Computed values

MGGAC predicts that Mo replacing Ta (Mo_Ta) in Y2TaNbO8 (yttrium tantalum niobium oxide) [Cm, monoclinic] (1 of 4 replaced) has a calculated widest gap near the Fermi level of 2.287 eV and a calculated gap between filled and empty levels of 0.986 eV.
r²SCAN gives the (110) surface of Ca5PdAg4 [P4/mmm] (7.6 Å film) a calculated band gap of 0.00 eV.
r²SCAN gives ZrTi2SnS8 [P3m1] a calculated widest gap near the Fermi level of 0.613 eV and a calculated gap between filled and empty levels of 0.613 eV.
GGA-PBEsol predicts that the Zr-Ag-Zn compound Zr6AgZn [Pm-3, cubic] has a volume of 20.2 Å³ per atom.